Calculated properties

Q: What does r2SCAN+rVV10 give for AgRhP$_2$Se$_6$ in C2/c, #15?
A: The formation energy per atom is -0.28 eV atom⁻¹.

Task: estimate the PBE result for platinum monoboride in I4/mmm, #139.
Answer: formation energy per atom -0.19 eV atom⁻¹

Task: estimate the r2SCAN result for BaZn2Sb2 in P-3m1 (no spin).
Answer: formation energy per atom -0.63 eV atom⁻¹

Task: estimate the r2SCANh result for LuCd$_2$NbO$_6$ in R3, #146.
Answer: formation energy per atom -2.52 eV atom⁻¹

Task: estimate the HSE06+D3 result for Cu$_3$TiTe$_2$ in R$\bar{3}$m, #166.
Answer: formation energy per atom -0.18 eV atom⁻¹

Task: estimate the r2SCAN result for KAgPd$_2$F$_6$ in Pmn2$_1$, #31.
Answer: formation energy per atom -1.72 eV atom⁻¹

Q: What does r2SCAN give for Sr3CaTiO6 in R-3c?
A: The formation energy per atom is -3.23 eV atom⁻¹.

Task: estimate the r2SCAN result for hcp FeH in P63/mmc.
Answer: formation energy per atom 0.07 eV atom⁻¹